First-principles data

## tetragonal Fe3SSe2 (P4/nmm), (001) plane strained biaxially by +0.8%
rev-vdW-DF2 results
out-of-plane strain normal to (001): -0.876 %